At the DFT-HSE06 level, the ordered Sn₀.₅Ge₀.₅Te (010) surface [Cm] (4.3 Å film) (remark: doubtful: it includes the strain energy of another functional's geometry) shows a surface energy of 0.14 J/m².
According to DFT-HSE06, the (11-20) surface of Ti4TaRu3Cu2 [R3m] (6.5 Å film) has a density of states within about 0.2 eV of the Fermi level of 0.509 states/eV per atom.
According to DFT-r2SCAN, VNb₂In₄PO₁₆ [Imm2] has a volume of 13.8 Å³ per atom.
According to DFT-HSE06, the CdK₂GeSe₄ (001) surface [I4̄2m] (6.8 Å film) has an ionization energy of 6.24 eV.